- bare (100) face of TiN, surface Ti atom (bonded to 5 N, and to O of the adsorbate; 0.1 Å below the adsorbate-free surface's top heavy atom; one of 3 alike) beside intact adsorbed tricarbonyl(2,3-dimethylbutadiene)ruthenium, surface concentration Γ = 0.86 nm⁻²: r2SCAN+rVV10 smallest bond length d(Ti–N) 2.08 Å, maximum Ti–N bond length 2.15 Å, interatomic distance of the Ti-O bond (substrate to adsorbate) 2.14 Å